Simulation summary

MoOBr(ads) → MoBr(ads) + O(ads) on Si-terminated Mo5Si3(110) by r²SCAN+rVV10//rev-vdW-DF2 (remark: this method puts whole depositions too far uphill) → reaction energy (each species adsorbed separately) -0.21 eV
decomposition of surface-bound SiF2N(CH3)2 to surface-bound SiFN(CH3)2 and F on Si-terminated ZrSi2(021) (c < a < b) by optB88-vdW//rev-vdW-DF2 (remark: not checked against measurements) → reaction energy (each species adsorbed separately) 0.15 eV
the reaction Hf(NH3)Br2* → Hf(NH2)Br2* + H* on Hf/N-terminated HfN(100) by RPBE//rev-vdW-DF2 (remark: this method puts whole depositions too far uphill) → reaction energy (each species adsorbed separately) -0.92 eV
reaction iPr-amd* → CH3CH(CH3)NC(CH3)NC(CH3)CH3* + H* on Al-terminated NiAl(100), iPr-amd: N,N'-diisopropylacetamidinate by RPBE//rev-vdW-DF2 (remark: not checked against measurements) → reaction energy (each species adsorbed separately) 0.02 eV
the reaction AlH(hfac)* → AlH* + hfac* on Cu(111), hfac: hexafluoroacetylacetonate by RPBE//rev-vdW-DF2 (remark: this method puts whole depositions too far uphill) → reaction energy (each species adsorbed separately) 2.25 eV
the reaction Ir(EtCp)(cod)* + O* → Ir(cyclo[CH2CH2CHCHCH2CHCHCH])(EtCp)* + OH* on Ir(100), cod: 1,5-cyclooctadiene by optB88-vdW//rev-vdW-DF2 (remark: this method puts whole depositions too far uphill; an adsorbate's ring lies on the surface, and has nearly left its metal) → reaction energy (each species adsorbed separately) -2.92 eV
Ru(10-10) with a terrace Cl density of 6.5 per nm², etch step *RuO3 + *Cl → RuO3Cl(g) (the Ru is an adatom, and takes Cl from the terrace), 0.92 nm² cell by r²SCAN+rVV10 (remark: not checked against measurements; r2SCAN+rVV10's magnetism here may be an artefact; the open-shell product is less sure) → reaction energy (to the separated products) 5.70 eV, desorption energy of the gaseous product 6.32 eV, desorption energy of the gaseous product (from its lowest adsorbed form found) 6.58 eV
dissociation of adsorbed AlH2Br into AlH2* and Br* on Al-terminated ZrAl3(110) (D0₂₃ structure) by RPBE//rev-vdW-DF2 (remark: this method puts whole depositions too far uphill) → reaction energy (each species adsorbed separately) 0.13 eV
elementary step *SiCl2F → *SiCl2 + *F on the Si/Ti-terminated (131) facet of TiSi2 (C54 structure, a < b < c) by r²SCAN+rVV10//rev-vdW-DF2 (remark: not checked against measurements) → reaction energy (each species adsorbed separately) -0.93 eV
otherwise clean Si(001)-2×1, reaction Br* + H* → HBr(g) (recombinative desorption) at facing atoms of two dimer rows (Si-Br and Ge-H), 2.36 nm² cell by r²SCAN+rVV10 (remark: not checked against measurements; a state with two lone dangling bonds may have a lower, spin-polarized form) → reaction energy (to the separated products) 2.37 eV
the reaction SiHBr2* → SiBr2* + H* on Si-terminated HfSi(210) (axes b < c < a) by optB88-vdW//rev-vdW-DF2 (remark: not checked against measurements) → reaction energy (each species adsorbed separately) 0.20 eV
amorphous InGaZnO4, reaction Zn-O + NH3 → Zn-NH2 + H-O of one molecule with one Zn-O bond, lowest found in a search over such bonds by PBE0-D3(BJ) on r²SCAN+rVV10 geometries (remark: the same calculation in r2SCAN+rVV10 missed its lab check on reaction energies; a learned potential made the glass; the search is unsure in glasses with a metal; the attacked bond doesn't fully break) → reaction energy (from the free gas and the empty glass, negative if favourable) -0.41 eV
CH3CH2OH* → CH3CHOH* + H* on Mo(110) precovered with 2.7 CH2CHCH2/nm², 1.12 nm² cell by RPBE//rev-vdW-DF2 (remark: not checked against measurements) → reaction energy (each species adsorbed separately) -0.02 eV
NH3* + F* → NH2* + HF* over Al/Cu-terminated η2-CuAl(001), axes labelled so that b < c < a by rev-vdW-DF2 (remark: not checked against measurements) → reaction energy (each species adsorbed separately) 1.35 eV
the reaction SiH4* → SiH3* + H* on Si-terminated NbSi2(10-12) precovered with 7.8 CH3O per nm², 1.53 nm² cell by rev-vdW-DF2 (remark: not checked against measurements; the surface itself rearranges; an adsorbed state may be short-lived; it may split as it lands; the layer rearranges into a higher form than its reference, and a lower one may exist) → reaction energy (each species adsorbed separately) 0.11 eV
dissociation of adsorbed POF3 into adsorbed PF2O and F on Rh(100) by r²SCAN+rVV10//rev-vdW-DF2 (remark: not checked against measurements) → reaction energy (each species adsorbed separately) -0.88 eV
(101) face of α-cristobalite (SiO2) bearing 4.9 single silanols (≡Si–OH) per square nanometre, reaction O-AlMe2* + AcOH → O-AlMe(OAc)* + CH4 (co-reactant's ligand exchange; following O-H* + AlMe3 → O-AlMe2* + CH4; the grafted Al is bonded to one O and one OH of the surface), 1.63 nm² cell by rev-vdW-DF2//r²SCAN+rVV10 (remark: not checked against measurements) → reaction energy (from the separated reactants to the separated products) -1.95 eV, reaction energy (from the separated reactants to the separated products, at the best site found) -2.01 eV, reaction energy (from the separated reactants to the adsorbed products, before desorption) -2.10 eV, desorption energy of the gaseous product 0.15 eV
NH2/NH-terminated β-Si3N4(0001) (6.0 and 6.0 nm⁻², respectively), reaction N-SiHCl2* + H → N-SiCl2* + H2 (hydrogen abstraction by a radical; following N-H* + SiHCl3 → N-SiHCl2* + HCl; the grafted Si is bonded to one NH of the surface), 1.50 nm² cell by RPBE//r²SCAN+rVV10 (remark: not checked against measurements) → reaction energy (from the separated reactants to the separated products) -0.80 eV, reaction energy (from the separated reactants to the adsorbed products, before desorption) -0.78 eV, desorption energy of the gaseous product -0.02 eV
a-ZrO2, reaction Zr-O + CH3OH → Zr-OCH3 + H-O of one molecule with one Zr-O bond, at one 2.38 Å bond picked as typical, with the attacked Zr bonded to 6 O, and the leaving O to 4 Zr at angles of 86°, 92° and 92° to the bond by PBE0-D3(BJ) on r²SCAN+rVV10 geometries (remark: the same calculation in r2SCAN+rVV10 missed its lab check on reaction energies; a learned potential made the glass; other bonds change too; the search is unsure in glasses with a metal; the molecule splits at another bond first) → reaction energy (from the free gas and the empty glass, negative if favourable) 1.91 eV
the reaction CH4* → CH3* + H* on Al/Ru-terminated RuAl(110) by RPBE//rev-vdW-DF2 (remark: not checked against measurements) → reaction energy (each species adsorbed separately) 0.13 eV
the reaction SiH3Cl* → SiH2Cl* + H* on Si-terminated NiSi2(111) precovered with 15.6 Ni per nm², 1.15 nm² cell by RPBE//rev-vdW-DF2 (remark: not checked against measurements) → reaction energy (each species adsorbed separately) -0.05 eV
reaction Pt(CH3)3(Cp)* → Pt(cyclo[CCHCHCHCH])(CH3)3* + H* on Pt(111) by r²SCAN+rVV10//rev-vdW-DF2 (remark: this method puts whole depositions too far uphill; an adsorbate's ring lies on the surface, and has nearly left its metal; a pose with a barely broken bond is lower) → reaction energy (each species adsorbed separately) -1.93 eV
the reaction ScCp2* → Sc(cyclo[CCHCHCHCH])(Cp)* + H* on Sc/Si-terminated ScSi(010) (axes c < a < b) by r²SCAN+rVV10//rev-vdW-DF2 (remark: this method puts whole depositions too far uphill) → reaction energy (each species adsorbed separately) -0.34 eV
Si46N32C26H28 model of a-SiCN:H at 21 at% H, reaction Si-H + HBr → Si-Br + H2 of one molecule with one Si-H bond, at one 1.49 Å bond picked for a low transition state, with the attacked Si bonded to 1 H and 3 C, and the leaving H to 1 Si by rev-vdW-DF2 on r²SCAN+rVV10 geometries (remark: the same calculation in r2SCAN+rVV10 missed its lab check on reaction energies; the glass is a bond-switching model; this glass's gap and easiest reactions may be those of defects) → reaction energy (from the free gas and the empty glass, with the by-product removed to the gas, negative if favourable) -1.04 eV